{"formula": "ScAg₇", "sg": "Fm3̄m, #225", "xc": "r2SCAN meta-GGA", "Im ε_inter at ħω = 0.5 eV": 62, "Im ε_inter at ħω = 0.75 eV": 50, "Im ε_inter at ħω = 1 eV": 63, "Im ε_inter at ħω = 1.25 eV": 59, "Im ε_inter at ħω = 1.5 eV": 25, "Im ε_inter at ħω = 2 eV": 18}
{"formula": "SrPt2As2", "sg": "P4/nmm", "xc": "r2SCAN meta-GGA", "ρλ along the worst axis [×10⁻¹⁶ Ω m²]": 46.0}
{"formula": "Ga3Bi", "sg": "P63/mmc", "xc": "r2SCAN meta-GGA", "reflectivity for light of wavelength 450 nm [%]": 78, "reflectivity for light of wavelength 550 nm [%]": 79, "reflectivity for light of wavelength 633 nm [%]": 78, "reflectivity for light of wavelength 650 nm [%]": 78}
{"formula": "Na₂SrUBr₈", "sg": "P2/m, #10", "xc": "r2SCAN+U shifted to the HSE06 gap", "direct absorption onset at α = 1 μm⁻¹ [eV]": 3.00, "theoretical offset of the absorption onset above the band gap [eV]": 0.12, "direct absorption onset at α = 10 μm⁻¹ [eV]": 4.33, "coefficient of direct absorption for 589 nm light [per μm]": 0.00, "ideal PCE at 0.5 μm absorber thickness (direct transitions only) [%]": 3.1}
{"formula": "Ta2Nb4Au3C3", "sg": "C2/c", "xc": "r2SCAN meta-GGA", "n(Ta 5d) per atom summed over filled states": 3.8, "normalized first moment of the occupied Ta 5d projected density of states about E_F [eV]": -3.38, "n(Nb 4d) per atom summed over filled states": 4.1, "normalized first moment of the occupied Nb 4d projected density of states about E_F [eV]": -3.17, "n(Au 5d) per atom summed over filled states": 9.5, "normalized first moment of the occupied Au 5d projected density of states about E_F [eV]": -4.81}
{"formula": "Zr8C3As2N3", "sg": "P-3m1", "xc": "r2SCAN meta-GGA", "V_zz(As) [×10²¹ V/m²]": -3.34, "EFG asymmetry (As)": 0.00, "As quadrupolar coupling constant C_Q (absolute value) [MHz]": 25.1, "max. NQR freq. (As) [MHz]": 12.5}
{"formula": "CaYIr2Al", "sg": "Imm2", "xc": "r2SCAN meta-GGA", "closest Ir–Al contact distance [Å]": 2.52, "closest Y–Ir contact distance [Å]": 2.96, "closest Ca–Ir contact distance [Å]": 2.99}
{"formula": "HfZr2Au6", "sg": "C2/m", "xc": "r2SCAN meta-GGA", "ρλ along the worst axis [×10⁻¹⁶ Ω m²]": 26.7}